{"compound": "Si0.5Ge0.5(100)-(2×1), with one H on each dimer atom", "system": "surface Si atom (bonded to 2 Si and Ge, and to Al of the adsorbate; 0.1 Å below the adsorbate-free surface's top heavy atom) beside the adsorbed product of the step Si-H* + AlCl3 → Si-AlCl2* + HCl, coverage 0.82 per nm²", "method": "HSE06 ΔSCF on r2SCAN+rVV10 geometries", "remark": "its lab check passed, but had no case like this; one random arrangement of the alloy; the product may have lower forms", "binding energy E_b of the silicon 2p3/2 level with respect to the vacuum level of the surface without adsorbates (calibrated to one measured line) [eV]": 103.96, "Si 2p3/2 core-level shift with respect to the substrate line [eV]": -0.05}